With DD-RSH-CAM with spin-orbit coupling, we obtain for ZnAl2SnN4 in I-4, #82 a calculated E_gap of 3.61 eV.
With HSE06, we obtain for Na2ZnH4 in I-42d, #122 a calculated E_gap of 4.49 eV.
Calculations on LuHf2TaO8 in P1, #1 with HSE06 yield a calculated E_gap of 5.04 eV.
Calculations on Ba2Bi2Se2S3 in Amm2, #38 with HSE06 yield a calculated E_gap of 0.30 eV.
Calculations on Cs2PdI3Br3 in P4/mmm, #123 with HSE06 yield a calculated E_gap of 0.47 eV.
Calculations on MgHfTa2O6 in P1, #1 with PBE yield a calculated E_gap of 0.00 eV.
With HSE06, we obtain for InAlF6 in P2_1/c, #14 a calculated E_gap of 7.77 eV.
With GW (G0W0 from r2SCAN), we obtain for LiBS2O8 in C2, #5 a calculated E_gap of 10.68 eV.